Calculated properties

We ran DFT-LDA on Sc$_2$FeCuCo$_4$C$_2$ (space group I4/mmm) and found that its density of states N(E) averaged over approximately E$_F$ ± 0.2 eV is 0.598 states/eV per atom.